Calculated properties

1. bare Pt(111), surface Pt atom (bonded to H and 9 Pt, and to Si of the adsorbate; 0.2 Å above the adsorbate-free surface's top heavy atom) beside reacted SiH(NMe2)3 (split into C6H18N3Si (on Pt) and H (on Pt)), coverage 0.94 per nm²: r2SCAN on r2SCAN+rVV10 geometries (remark: other products may be lower) ground-state Bader charge of Pt -0.57 e, Pt Bader charge (core-hole state, incl. hole charge) -0.43 e